PbZnSSe in P4/mmm, tetragonal was studied in MACE-MPA-0 (machine-learned potential), where its lowest optical phonon frequency at Γ (imaginary shown as negative) equals -139.9 1/cm.
SiGe₂C in P-4m2, tetragonal (+1.5% uniaxial strain along [100], other dimensions held) was studied in DFT (PBE), where its lowest optical phonon frequency at Γ (imaginary shown as negative) equals 126.5 1/cm.
Within MACE-MPA-0 (machine-learned potential), CoPtCu₆ in P-6m2, hexagonal is found to have a lowest optical phonon frequency at Γ (imaginary shown as negative) of 86.25 1/cm.
Within PET-OMAD-S+D3(BJ) (machine-learned potential), InGa₃NAs₃ in Pmm2, orthorhombic is found to have a lowest optical phonon frequency at Γ (imaginary shown as negative) of 60.01 1/cm.
cubic antiperovskite Li₃OCl (+1.5% biaxial strain in the (111) plane) was studied in DFT (PBEsol), where its lowest optical phonon frequency at Γ (imaginary shown as negative) equals 134.8 1/cm and its mean electronic dielectric constant ε∞ equals 3.224.
Co₄Ni₃Al₇ in P3m1, trigonal was studied in SevenNet-l3i5 (machine-learned potential), where its lowest optical phonon frequency at Γ (imaginary shown as negative) equals 31.09 1/cm.
Within DFT (PBE), HgZnSTe in R3m, rhombohedral (at 2 GPa) is found to have a lowest optical phonon frequency at Γ (imaginary shown as negative) of 30.08 1/cm.
Within MACE-MPA-0 (machine-learned potential), ScPb2NbO6 in P4/mmm is found to have a lowest optical phonon frequency at Γ (imaginary shown as negative) of -208.9 1/cm.
Within PET-MAD-S 1.6 (machine-learned potential), InAlSb₂ in P-4m2, tetragonal (-0.75% biaxial strain in the (001) plane) is found to have a lowest optical phonon frequency at Γ (imaginary shown as negative) of 47.53 1/cm.
Within SevenNet-0 (machine-learned potential), MnFePtNi₉ in P4mm, tetragonal is found to have a lowest optical phonon frequency at Γ (imaginary shown as negative) of 80.02 1/cm.
Ge₃Si in P-4m2, tetragonal was studied in DFT-LDA, where its lowest optical phonon frequency at Γ (imaginary shown as negative) equals 88.75 1/cm.
Within DFT-LDA, a 2D sheet of HfZrSe₄ is found to have a lowest optical phonon frequency at Γ (imaginary shown as negative) of 24.34 1/cm.
A sheet of C (-2% uniaxial strain in its plane, at right angles to a shortest lattice vector) was studied in AIREBO (force field), where its lowest optical phonon frequency at Γ (imaginary shown as negative) equals 522.1 1/cm.
Mg₃ZnO₄ in C2/m, monoclinic was studied in MACE-MPA-0 (machine-learned potential), where its lowest optical phonon frequency at Γ (imaginary shown as negative) equals 141.6 1/cm.
Within r2SCAN meta-GGA, NaCuSe in P4/nmm, tetragonal is found to have a lowest optical phonon frequency at Γ (imaginary shown as negative) of 45.97 1/cm.
FePtPd₃Ni₃ in P-4m2, tetragonal was studied in SevenNet-0 (machine-learned potential), where its lowest optical phonon frequency at Γ (imaginary shown as negative) equals 78.77 1/cm.
tetragonal HfO₂ was studied in DFT (PBE), where its lowest optical phonon frequency at Γ (imaginary shown as negative) equals 16.40 1/cm.
MoSeTe in P-6m2, hexagonal (-3% biaxial strain in the (0001) plane) was studied in r²SCAN+D3(BJ), where its lowest optical phonon frequency at Γ (imaginary shown as negative) equals 26.07 1/cm.
Sn₂CGe in P-4m2, tetragonal was studied in DFT (PBEsol), where its lowest optical phonon frequency at Γ (imaginary shown as negative) equals 69.20 1/cm.
Within PET-MAD-S 1.6 (machine-learned potential), Ga₂AlAs₂Sb in I-4m2, tetragonal (+1% biaxial strain in the (001) plane) is found to have a lowest optical phonon frequency at Γ (imaginary shown as negative) of 70.16 1/cm.
Within PET-OMat-S (machine-learned potential), Y4CdAs4S in R3m is found to have a lowest optical phonon frequency at Γ (imaginary shown as negative) of 15.46 1/cm.
ZnPbSi in P63/mmc was studied in MACE-MPA-0 (machine-learned potential), where its lowest optical phonon frequency at Γ (imaginary shown as negative) equals -58.59 1/cm.
CdZnTe2 in P-4m2 was studied in PET-OMAD-S (machine-learned potential), where its lowest optical phonon frequency at Γ (imaginary shown as negative) equals 44.14 1/cm.
cubic LaAlO₃ (+3% uniaxial strain along [111]) was studied in DFT (PBEsol), where its lowest optical phonon frequency at Γ (imaginary shown as negative) equals 107.5 1/cm.
Sr₂GaTaO₆ in I4/m, tetragonal was studied in DFT (PBEsol), where its lowest optical phonon frequency at Γ (imaginary shown as negative) equals 13.05 1/cm, its mean electronic dielectric constant ε∞ equals 4.561, its mean long-wavelength refractive index equals 2.136 and its birefringence (ne − no) equals 0.015.
Within r2SCAN meta-GGA, Li₂TiF₆ in P4₂/mnm, tetragonal is found to have a lowest optical phonon frequency at Γ (imaginary shown as negative) of 68.94 1/cm, a mean electronic dielectric constant ε∞ of 2.375, a mean long-wavelength refractive index of 1.541 and a birefringence (ne − no) of 0.022.
Within PET-OMAD-S (machine-learned potential), zincblende HgSe in F-43m, cubic (+1.5% biaxial strain in the (001) plane, other dimensions held) is found to have a lowest optical phonon frequency at Γ (imaginary shown as negative) of 114.8 1/cm.
A 2D sheet of GeSe (-1.5% biaxial strain in its plane) was studied in DFT (PBEsol), where its lowest optical phonon frequency at Γ (imaginary shown as negative) equals 70.42 1/cm.
Within PET-OMAD-S (machine-learned potential), Nb₅Al₂C₃ in R-3m, rhombohedral is found to have a lowest optical phonon frequency at Γ (imaginary shown as negative) of 70.84 1/cm.
Within GFN1-xTB (tight binding), InGa₄YN₆ in Cm, monoclinic is found to have a lowest optical phonon frequency at Γ (imaginary shown as negative) of 46.63 1/cm.
Within vdW-DF-C09, HfPtS₄ in P2/m, monoclinic (+1% biaxial strain in the (100) plane) is found to have a lowest optical phonon frequency at Γ (imaginary shown as negative) of -80.24 1/cm.
Ag4Bi in Ccce was studied in MACE-MPA-0 (machine-learned potential), where its lowest optical phonon frequency at Γ (imaginary shown as negative) equals -48.01 1/cm.